Computed values

Within rVV10, GeBi2Te4 [R-3m] (-3.6% [1-100] uniaxial strain) is found to have an elastic strain energy of 7.170 meV/atom and an axial stress under uniaxial loading (tensile positive) of -1.854 GPa.

Within MACE-MPA-0 (machine-learned potential), TiCoSi [P-62m] is found to have an E_form of -0.8 eV/atom.

Within HSE06, Zr2CO [R-3m] (remark: without LO-TO splitting) is found to have a maximum zone-center phonon frequency (no LO-TO splitting) of 653 cm^-1.

NbPd [Pmma] was studied in SevenNet-0 (machine-learned potential) (remark: without LO-TO splitting), where its maximum zone-center phonon frequency (no LO-TO splitting) equals 175 cm^-1.